DFT results

When Al8Cr4La (space group I4/mmm) is calculated with r2SCAN, the product of resistivity and electron mean free path along the least favourable axis is 65.2 ×10⁻¹⁶ Ω m².
When CaPd9Sc2 (space group P4/mmm) is calculated with r2SCAN, the product of resistivity and electron mean free path along the least favourable axis is 15.0 ×10⁻¹⁶ Ω m².
We ran r2SCAN on As4Ni3ScSr2 (space group P-4m2) and found that its product of resistivity and electron mean free path along the least favourable axis is 137 ×10⁻¹⁶ Ω m².
We ran r2SCAN on Cu5HfSc4 (space group P4/mmm) and found that its product of resistivity and electron mean free path along the least favourable axis is 13.6 ×10⁻¹⁶ Ω m² and its transport spin polarization is -10 %.
We ran r2SCAN on B7MnTa3 (space group Cmcm) and found that its product of resistivity and electron mean free path along the least favourable axis is 16.8 ×10⁻¹⁶ Ω m².
We ran r2SCAN on CaPd6Zn5 (space group Cmmm) and found that its product of resistivity and electron mean free path along the least favourable axis is 19.3 ×10⁻¹⁶ Ω m².
When Hf4Rh5Sc (space group P4/mmm) is calculated with r2SCAN, the product of resistivity and electron mean free path along the least favourable axis is 8.95 ×10⁻¹⁶ Ω m².
We ran r2SCAN on MoNb2Zr (space group P4/mmm) and found that its product of resistivity and electron mean free path along the least favourable axis is 9.43 ×10⁻¹⁶ Ω m².
We ran r2SCAN on La2Pt4In3 (space group Cmce) and found that its product of resistivity and electron mean free path along the least favourable axis is 25.8 ×10⁻¹⁶ Ω m².
When AsRh6Sb3Sr (space group P-6m2) is calculated with r2SCAN, the product of resistivity and electron mean free path along the least favourable axis is 19.2 ×10⁻¹⁶ Ω m².
We ran r²SCAN+rVV10 on Mg6Sb5 (space group R-3c) and found that its product of resistivity and electron mean free path along the least favourable axis is 40.4 ×10⁻¹⁶ Ω m².
We ran r2SCAN on Al3B4O12Pb (space group R32) and found that its product of resistivity and electron mean free path along the least favourable axis is 86.7 ×10⁻¹⁶ Ω m² and its transport spin polarization is -35 %.
We ran r2SCAN on LaCu3Si (space group I4mm) and found that its product of resistivity and electron mean free path along the least favourable axis is 13.5 ×10⁻¹⁶ Ω m².
When Ca5Cu (space group Pmma) is calculated with r2SCAN, the product of resistivity and electron mean free path along the least favourable axis is 32.7 ×10⁻¹⁶ Ω m² and the transport spin polarization is 14 %.
We ran r2SCAN on Ir2Ni3Sr (space group Cmcm) and found that its product of resistivity and electron mean free path along the least favourable axis is 34.5 ×10⁻¹⁶ Ω m² and its transport spin polarization is 32 %.
When Al6Ga2Zr (space group C2/m) is calculated with r2SCAN, the product of resistivity and electron mean free path along the least favourable axis is 19.3 ×10⁻¹⁶ Ω m².
When Ga4La3Si2 (space group C2/m) is calculated with r2SCAN, the product of resistivity and electron mean free path along the least favourable axis is 37.3 ×10⁻¹⁶ Ω m².
We ran r2SCAN on InLa3Y (space group Cmcm) and found that its product of resistivity and electron mean free path along the least favourable axis is 20.6 ×10⁻¹⁶ Ω m².
When BaPdSn3 (space group I4mm) is calculated with r2SCAN, the product of resistivity and electron mean free path along the least favourable axis is 25.6 ×10⁻¹⁶ Ω m².
We ran r2SCAN on Mg3RhGa (space group Pmmn) and found that its product of resistivity and electron mean free path along the least favourable axis is 13.9 ×10⁻¹⁶ Ω m².
When Al2Ca3Ni2 (space group Pbcm) is calculated with r2SCAN, the product of resistivity and electron mean free path along the least favourable axis is 65.5 ×10⁻¹⁶ Ω m².
We ran r2SCAN on Al2Au6Cu (space group Fmmm) and found that its product of resistivity and electron mean free path along the least favourable axis is 10.2 ×10⁻¹⁶ Ω m².
We ran r2SCAN on In3NiSn2Y3 (space group P-62m) and found that its product of resistivity and electron mean free path along the least favourable axis is 31.3 ×10⁻¹⁶ Ω m².
When Chevrel-phase AgMo6Se8 is calculated with r2SCAN, the product of resistivity and electron mean free path along the least favourable axis is 40.3 ×10⁻¹⁶ Ω m².